Calculated properties

Crystal, Space group, Method, Computed lowest direct bandgap including spin-orbit interaction [eV], measured
Pb2Mg(BO3)2, "C2/m, #12", r2SCAN, 3.14, -
Rb4PoO, "Cmcm, #63", r2SCAN+rVV10, 1.12, -
KBiMgSe3, P21/m, r2SCAN+rVV10, 1.55, -
CdInIO6, "P-31c, #163", r2SCAN, 1.94, -
SrAgScTe3, "Cmcm, #63", r2SCAN+rVV10, 0.63, -
Na2BeSnAs2, P3m1, r2SCAN, 1.26, -
Rb4Cd2PbSn, "Amm2, #38", r2SCAN, 0.47, -
CsTlTe, "C2/m, #12", r2SCAN+rVV10, 1.53, -
Ba3Sn2As4, "P21/c, #14", r2SCAN+rVV10, 1.05, -
C20H18I4N4O2, "P-1, #2", r2SCAN+rVV10, 0.41, -
RaMgS2, "Pmmn, #59", r2SCAN+rVV10, 2.83, -
CsLiGa2I8, "R-3, #148", r2SCAN+rVV10, 2.87, -
NaPb2Cl5, "Cmcm, #63", r2SCAN+rVV10, 2.84, -
Sr3Ta2O8, R-3m, r2SCAN, 4.90, -
Rb2Ra3Br8, "C2/m, #12", r2SCAN+rVV10, 4.66, -
Ba2SnO2Se2, "I4/mmm, #139", r2SCAN, 0.35, -
Cs2K3AuP2, P63/mmc, r2SCAN+rVV10, 0.74, -
Y3CuSnSe7, "P63, #173", r2SCAN, 1.31, -
YInTe2, "C2/m, #12", r2SCAN+rVV10, 0.69, -
PaHTeSe, "R3m, #160", r2SCAN+rVV10, 1.09, -
NaLi2TlF6, "R3, #146", r2SCAN, 3.80, -
RbLiPb2Cl6, "R3, #146", r2SCAN+rVV10, 2.74, -
PbCuScSeS2, "Cmcm, #63", r2SCAN, 1.34, -
RaAcAgS3, C2/m, r2SCAN+rVV10, 1.55, -
ZnGa2Te4, "P-42m, #111", r2SCAN+rVV10, 0.76, "ZnGa2Te4 (defect chalcopyrite, I-4): band gap 1.35 eV (298 K, structure uncertain)"
LiBiZnF6, "P-31c, #163", r2SCAN, 4.18, -
HgB4O7, Pmn21, r2SCAN, 2.54, -
CsBaPTe4, "P21/m, #11", r2SCAN+rVV10, 0.46, -
Ca2AcCuS4, "Cmcm, #63", r2SCAN, 1.68, -
vacancy-ordered double perovskite K2SnBr6, "Fm-3m, #225", r2SCAN+rVV10, 1.40, -
Li6BiP, "R-3m, #166", r2SCAN, 1.42, -
Rb2CaHfTe4, "P2/m, #10", r2SCAN+rVV10, 0.45, -